Simulation summary

r2SCAN+rVV10 gives CaSn<sub>2</sub>Sb<sub>2</sub> in R-3m, No. 166 a CIELAB lightness L* of 79, a CIELAB red-green coordinate a* of -1, a CIE 1976 b* coordinate of -6 and a CIELAB chroma of 6.
r2SCAN+rVV10 predicts that C<sub>4</sub>H<sub>9</sub>NaO<sub>7</sub> in P-1, No. 2 has a compression modulus of 23 GPa.
r2SCAN gives Ni<sub>5</sub>Si<sub>3</sub> in I4cm, No. 108 a reflectance at 450 nm of 44 %, a reflectance at 550 nm of 52 %, a reflectance at 633 nm of 55 % and a reflectance at 650 nm of 56 %.
r2SCAN gives Na<sub>2</sub>Mg<sub>2</sub>O<sub>3</sub> in P2<sub>1</sub>/c, No. 14 a principal EFG component V<sub>zz</sub> at the Na site of 2.15 ×10²¹ V/m², an electric field gradient asymmetry η at the sodium nucleus of 0.13, an absolute value of eQV_zz/h at the sodium nucleus of 5.42 MHz, a highest nuclear quadrupole resonance frequency of sodium of 2.72 MHz, a principal EFG component V<sub>zz</sub> at the Mg site of 1.74 ×10²¹ V/m² and an electric field gradient asymmetry η at the magnesium nucleus of 0.49.
r2SCAN gives ScTaP in Pnma a principal EFG component V<sub>zz</sub> at the Sc site of 0.64 ×10²¹ V/m², an electric field gradient asymmetry η at the scandium nucleus of 0.84, an absolute value of eQV_zz/h at the scandium nucleus of 3.42 MHz, a highest nuclear quadrupole resonance frequency of scandium of 0.677 MHz, a principal EFG component V<sub>zz</sub> at the Ta site of -7.92 ×10²¹ V/m² and an electric field gradient asymmetry η at the tantalum nucleus of 0.15.
r2SCAN+rVV10 gives Sc<sub>5</sub>SnTe<sub>5</sub> in C2/m, No. 12 a second-order elastic constant C<sub>11</sub> of 110 GPa, a second-order elastic constant C<sub>12</sub> of 18.8 GPa, a second-order elastic constant C<sub>13</sub> of 34.8 GPa, a second-order elastic constant C<sub>22</sub> of 146 GPa, a second-order elastic constant C<sub>23</sub> of 19.3 GPa and a second-order elastic constant C<sub>33</sub> of 112 GPa.
r2SCAN gives La2GeSi2 in Cmcm an average partial charge on lanthanum by Bader partitioning of 1.33 e, an average partial charge on germanium by Bader partitioning of -1.20 e and an average partial charge on silicon by Bader partitioning of -0.73 e.
r2SCAN gives Sc<sub>5</sub>PS<sub>5</sub> in C2/m, No. 12 a second-order elastic constant C<sub>44</sub> of 47.2 GPa, a second-order elastic constant C<sub>55</sub> of 71.7 GPa, a second-order elastic constant C<sub>66</sub> of 49.0 GPa, a second-order elastic constant C<sub>15</sub> of -15.5 GPa, a second-order elastic constant C<sub>25</sub> of 2.1 GPa and a second-order elastic constant C<sub>35</sub> of 18.0 GPa.
r2SCAN gives Ca<sub>2</sub>RuPdN in P4/mmm, No. 123 an average partial charge on calcium by Bader partitioning of 1.38 e, an average partial charge on ruthenium by Bader partitioning of -0.14 e, an average partial charge on palladium by Bader partitioning of -1.18 e and an average partial charge on nitrogen by Bader partitioning of -1.44 e.
r2SCAN gives Sn<sub>2</sub>O(CO<sub>3</sub>) in P2<sub>1</sub>2<sub>1</sub>2<sub>1</sub>, No. 19 an average electron effective mass of 1.40 mₑ.
r2SCAN predicts that La<sub>8</sub>CoGa<sub>3</sub> in P6<sub>3</sub>mc, No. 186 has an average Bader volume of La of 27.1 Å3, an average Bader volume of Co of 25.7 Å3 and an average Bader volume of Ga of 34.6 Å3.
HSE06 predicts that C<sub>10</sub>H<sub>12</sub>O<sub>3</sub>N<sub>2</sub> in P1, No. 1 has a calculated E<sub>g</sub>^dir of 6.17 eV and a calculated fundamental gap including spin–orbit effects of 6.13 eV.
r2SCAN gives VW in P4/nmm, No. 129 a n(V 3d) per atom summed over filled states of 3.9, a centroid of the occupied V 3d PDOS (E<sub>F</sub> = 0) of -1.38 eV, a n(W 5d) per atom summed over filled states of 5.0 and a centroid of the occupied W 5d PDOS (E<sub>F</sub> = 0) of -2.41 eV.
r2SCAN+rVV10 gives Ca<sub>2</sub>IrSi in R3m, No. 160 a plasma frequency ω<sub>p</sub> of 4.40 eV, a v<sub>F</sub>,rms of 5.37 ×10⁵ m/s, a λ × ρ<sub>0</sub> of 14.5 ×10⁻¹⁶ Ω m², a smallest principal plasma frequency of 2.92 eV, a maximum plasma frequency of 4.98 eV and a resistivity–mean free path product along the best axis of 11.8 ×10⁻¹⁶ Ω m².
r2SCAN gives Ca<sub>2</sub>MgIn<sub>2</sub> in C2/m, No. 12 a n(In 5s) per atom summed over filled states of 1.5, a centroid of the occupied In 5s PDOS (E<sub>F</sub> = 0) of -5.37 eV, a n(In 5p) per atom summed over filled states of 3.2 and a centroid of the occupied In 5p PDOS (E<sub>F</sub> = 0) of -1.49 eV.
r2SCAN gives Zr<sub>5</sub>FeSb<sub>3</sub> in P6<sub>3</sub>/mcm, No. 193 a magnitude of the Fe spin magnetic moment with spin-orbit coupling of 2.41 μ_B.